compound & theory & remark & bond dissociation energy at 0 K [eV] \\
\hline
gas-phase dissociation SnCl3(NMe2) → SnCl2(NMe2) + Cl & r²SCAN-D4//ωB97X-D3(BJ) & not checked against measurements & 3.09 \\